Calculated properties

Calculations on Ni<sub>2</sub>Pd<sub>3</sub>Pt (C2/m) with r2SCAN yield a bulk modulus of 189 GPa.
Calculations on Sc2RuAg (P4/mmm) with r2SCAN yield an electrons per atom (filled shells, Sc 3d) of 1.8, a band centre from the Fermi level (filled shells, Sc 3d) of -2.04 eV, an electrons per atom (filled shells, Ru 4d) of 7.5, a band centre from the Fermi level (filled shells, Ru 4d) of -2.24 eV, an electrons per atom (filled shells, Ag 4d) of 9.8 and a band centre from the Fermi level (filled shells, Ag 4d) of -5.42 eV.
With r2SCAN, we obtain for Cu<sub>2</sub>MgO<sub>4</sub> (R3m) an elastic constant (C11) of 264 GPa, an elastic constant (C12) of 137 GPa, an elastic constant (C13) of 117 GPa, an elastic constant (C33) of 260 GPa, an elastic constant (C44) of 47.7 GPa and an elastic constant (C14) of 19.5 GPa.
Calculations on CrB-type CaSi (Cmcm) with r2SCAN yield a bulk modulus of 57 GPa.
With r2SCAN+U+rVV10 shifted to the HSE06 gap, we obtain for MnGa<sub>2</sub>Br<sub>4</sub>Cl<sub>4</sub> (C2/m) a refractive index at 589 nm (at 46° from c) of 1.83, a refractive index at 589 nm (along b) of 1.86 and a refractive index at 589 nm (at 40° from a) of 1.89.
With r2SCAN, we obtain for LaZn<sub>2</sub>Ge<sub>2</sub> (I4/mmm) a reflectance (450 nm) of 53 %, a reflectance (550 nm) of 55 %, a reflectance (633 nm) of 61 % and a reflectance (650 nm) of 60 %.
With r2SCAN+rVV10 shifted to the HSE06 gap, we obtain for RbPb<sub>2</sub>Br<sub>5</sub> (I4/mcm) a refractive index at 589 nm (across c) of 2.31 and a refractive index at 589 nm (along c) of 2.22.
With r2SCAN, we obtain for UIrSi<sub>3</sub> (I4mm) a reflectance (450 nm) of 50 %, a reflectance (550 nm) of 50 %, a reflectance (633 nm) of 50 % and a reflectance (650 nm) of 51 %.
Calculations on Sc<sub>4</sub>RhPd<sub>2</sub>Ag (R-3m) with r2SCAN yield a permittivity at 633 nm (ε1) of -3.9 and a permittivity at 633 nm (ε2) of 7.6.
Calculations on RbYGeS<sub>4</sub> (P2<sub>1</sub>/m) with r2SCAN+rVV10 (remark: elastically unstable) yield an elastic constant (C46) of -4.6 GPa.
With r2SCAN, we obtain for Mg<sub>17</sub>CuZn<sub>11</sub> (Cm) a states at the Fermi level of 0.32 per eV per atom.
With r2SCAN+rVV10, we obtain for Y<sub>6</sub>Bi<sub>3</sub>SbAs<sub>2</sub> (C2/m) a bulk modulus of 68 GPa.